Calculated properties

an O vacancy with added H near the interface of SiO2 on the polar faces of GaN, 1.2 Å into the amorphous SiO2 from interface 1, the Ga face, (0001), of GaN against SiO2
functional: r2SCAN
remark: one site in one model; the passivant doesn't stay bonded at the defect; includes a wider rearrangement of the stack; not checked against measurements
H binding energy Eb (free-atom reference, EF at the GaN VBM, positive = bound): 3.55 eV

substitutional N on the C site with added H near the SiO2/4H-SiC{0001} interface, 3.9 Å into the 4H-SiC from interface 1, the Si face, (0001), of 4H-SiC against SiO2
functional: HISS
remark: one site in one model; not checked against measurements
binding energy Eb referenced to an isolated H atom, positive for a bound state, with the defect charge unchanged at +1: -0.47 eV